First-principles data

| Compound | System | Method | Remark | Result |
|---|---|---|---|---|
| bare Ru(0001) surface | reaction Ru(dmbd)(CO)3 → C9H9O3Ru* + H* (dissociative adsorption; dmbd = 2,3-dimethylbutadiene), 1.01 nm² cell | rev-vdW-DF2//r²SCAN+rVV10 | not checked against measurements; a further reaction gives a lower product; other bonds change too | energy of the product relative to the separated reactants -3.70 eV |
| dehydrogenation of Hacac* to acac* and H* over Mo(111) | Hacac: acetylacetone (enol), acac: acetylacetonate | rev-vdW-DF2 | not checked against measurements | surface reaction energy ΔE, each adsorbate in its own cell -1.09 eV |
| amorphous SiO₂ with 4.1×10¹⁴ OH/cm² | reaction O-H* + MoCl5 → O-MoCl4* + HCl at a full inhibitor layer of CF3COOH (bound by CF3COOH + OH* → C2O2F3* + H2O; 3.4 per nm²), 1.45 nm² cell | r²SCAN+rVV10 | not checked against measurements; one patch of a glass that a learned potential made; the slab has a lower form | ΔE, separated reactants → separated products 0.61 eV |